r²SCAN gives Ti6RhSn2 (P-62m) a PDOS(EF) of titanium 3d orbitals per eV per atom of Ti of 1.09, a PDOS(EF) of rhodium 4d orbitals per eV per atom of Rh of 0.24, a PDOS(EF) of tin 5s orbitals per eV per atom of Sn of 0.008 and a PDOS(EF) of tin 5p orbitals per eV per atom of Sn of 0.12. r2SCAN+rVV10 predicts that C22H22CuN8O4 (P-1) has an enthalpy of formation of -0.13 eV atom⁻¹. r2SCAN+rVV10 gives K3HPo (Pm-3m) a ΔE(VB1–VB2) of 0.00 eV. r²SCAN predicts that Mn2Co5SiB2 (P4/mbm) has a spontaneous magnetization of 1.14 T and a spin polarization at the Fermi level of 26 %. r2SCAN+rVV10 predicts that Ca3PdSb2 (Pnma) has an enthalpy of formation of -1.13 eV atom⁻¹. r²SCAN gives Y4Mg3Fe2 (P2/m) a PDOS(EF) of yttrium 4d orbitals per eV per atom of Y of 1.00 and a PDOS(EF) of iron 3d orbitals per eV per atom of Fe of 0.42. r²SCAN gives Ba3PdAu (Amm2) an average QTAIM atomic volume of Ba of 35.4 Å^3, an average QTAIM atomic volume of Pd of 43.3 Å^3 and an average QTAIM atomic volume of Au of 49.8 Å^3. r2SCAN+rVV10 predicts that C12H8N2O4Pd (P21/c) has a distance to the convex hull of 230 meV per atom, a cohesive energy per atom of 5.34 eV atom⁻¹ and a D_calc of 2.24 g/cm3. r2SCAN+U gives KNaV4O9·2H2O (C2/c) an average QTAIM atomic volume of K of 19.2 Å^3, an average QTAIM atomic volume of Na of 8.6 Å^3, an average QTAIM atomic volume of V of 8.2 Å^3, an average QTAIM atomic volume of O of 17.4 Å^3 and an average QTAIM atomic volume of H of 2.3 Å^3. r²SCAN predicts that MgIr4Si6 (I-42m) has an Im ε_inter at ħω = 3 eV of 8.3 and an Im ε_inter at ħω = 5 eV of 13. r2SCAN+rVV10 predicts that MgZnBi (C2/m) has an average QTAIM atomic volume of Mg of 7.6 Å^3, an average QTAIM atomic volume of Zn of 23.5 Å^3 and an average QTAIM atomic volume of Bi of 43.4 Å^3. r2SCAN+rVV10 shifted to the HSE06 gap gives RhTeI (P21/m) a RI at 589 nm (10° from the c axis) of 3.32, a principal refractive index at 589 nm (12° from a) of 4.69 and a refractive index nb at 589 nm of 4.86.